DFT results

ordered Ge₀.₄₃₇₅Si₀.₅₆₂₅ in No. 8, neutral vacant silicon site (site 1 of 9), 48-atom supercell, Si-rich conditions / r2SCAN (remark: doubtful) / formation energy: 3.21 eV
Al₆PAsSb₄ in No. 1, neutral antisite aluminum on the phosphorus sublattice, 48-atom host supercell, chemical potentials taken from the elemental phases / PBEsol (remark: doubtful) / formation energy: 3.05 eV
Ag₅InF₈ in No. 82, neutral interstitial oxygen atom, 28-atom host supercell, chemical potentials taken from the elemental phases / r²SCAN+D3(BJ)-ATM / formation energy: 1.88 eV
CuIn₂Se₃Cl in No. 1, neutral vacant chlorine site, 35-atom host supercell, chemical potentials taken from the elemental phases / r²SCAN+rVV10 (remark: doubtful: it includes the strain energy of another functional's geometry) / formation energy: 3.15 eV
Y₂Ni₄CuAs₃ in No. 115, neutral vacant nickel site (site 2 of 3), 30-atom host supercell, chemical potentials taken from the elemental phases / PBEsol / formation energy: 0.77 eV
ordered Sn₆Ge₀.₅Si₀.₅O₈ in No. 156, neutral interstitial lithium atom, 30-atom host supercell, chemical potentials taken from the elemental phases / TPSS (remark: doubtful: it includes the strain energy of another functional's geometry) / formation energy: -0.61 eV
rutile-type ruthenium dioxide, neutral interstitial hydrogen atom, 24-atom supercell, O-rich conditions / PBEsol / formation energy: -0.25 eV
Pd2Cu13 in P-1, neutral Cu vacancy (site 2 of 7), 30-atom cell, Cu-rich / BEEF-vdW (remark: doubtful: it includes the strain energy of another functional's geometry) / formation energy: 0.73 eV
TiMoSiC₃ in No. 156, neutral vacant titanium site (site 2 of 2), 48-atom host supercell, chemical potentials taken from the elemental phases / HSE06 (remark: doubtful: it includes the strain energy of another functional's geometry) / formation energy: 5.90 eV
V₃Cr₅ in No. 65, neutral vacant chromium site (site 3 of 3), 32-atom supercell, V-rich conditions / PBEsol / formation energy: 3.01 eV
Hf₃PdNiSi₃ in No. 38, neutral vacant hafnium site (next to 6 Hf, 4 Ni and 5 Si), 48-atom host supercell, chemical potentials taken from the elemental phases / MACE-MPA-0 (machine-learned potential) / formation energy: 3.36 eV
molybdenum trioxide in No. 52, neutral interstitial lithium atom, 32-atom supercell, Mo-rich conditions / HSE06 (remark: doubtful: it includes the strain energy of another functional's geometry) / formation energy: -2.10 eV
promethium oxide in No. 164, neutral vacant promethium site, 30-atom supercell, Pm-rich conditions / SevenNet-l3i5 (machine-learned potential) / formation energy: 12.12 eV
Au₃GaAl₂ in No. 11, neutral aluminum interstitial, 24-atom host supercell, chemical potentials taken from the elemental phases / r²SCAN+D3(BJ)-ATM / formation energy: 1.44 eV
In2Al6P5As3 in P3m1, neutral As-on-Al antisite (site 4 of 6), 64-atom cell, from the pure elements / HSE06 (remark: doubtful: it includes the strain energy of another functional's geometry) / formation energy: 2.78 eV
Ti₃MoAl₂ in No. 164, neutral vacant aluminum site, 54-atom host supercell, chemical potentials taken from the elemental phases / r2SCAN / formation energy: 2.90 eV
TaSn₂ in No. 151, neutral interstitial oxygen atom, 27-atom supercell, Ta-rich conditions / PBEsol / formation energy: -1.13 eV
Rb₂NbSeCl₅ in No. 107, neutral vacant rubidium site, 36-atom host supercell, chemical potentials taken from the elemental phases / r2SCAN / formation energy: 5.02 eV
ordered In₀.₃₇₅Ga₀.₃₇₅Al₀.₂₅P in No. 81, neutral antisite phosphorus on the gallium sublattice (site 2 of 2), 32-atom host supercell, chemical potentials taken from the elemental phases / r²SCAN+D3(BJ) / formation energy: 2.95 eV
GeSi₇C₇Sn in No. 25, neutral interstitial fluorine atom, 32-atom host supercell, chemical potentials taken from the elemental phases / r2SCAN (remark: doubtful) / formation energy: -0.97 eV
Sn₃Ge₄ in No. 2, neutral tin interstitial, 28-atom supercell, Ge-rich conditions / HSE06 (remark: doubtful: it includes the strain energy of another functional's geometry) / formation energy: 2.77 eV
Ga6AlN3P4 in R3m, neutral N vacancy (site 2 of 3), 56-atom cell, from the pure elements / r²SCAN+D4 (remark: doubtful) / formation energy: 2.90 eV
Ba₂Mg₁₇ in No. 166, neutral vacant magnesium site (10-fold site), 38-atom supercell, Ba-rich conditions / PBEsol+D3(BJ) (remark: doubtful: it includes the strain energy of another functional's geometry) / formation energy: 1.16 eV
PdCu₄Sb in No. 216, neutral interstitial nitrogen atom, 24-atom host supercell, chemical potentials taken from the elemental phases / rev-vdW-DF2 (remark: doubtful: it includes the strain energy of another functional's geometry) / formation energy: 1.84 eV